Simulation summary

sodium nickel zinc oxide (Na<sub>2</sub>NiZnO<sub>4</sub>) in P2/m, #10, -2.4% uniaxial strain along [100]
functional: AM05
density of electronic states g(E) within roughly 0.2 eV on either side of the Fermi level: 0.433 states/eV per atom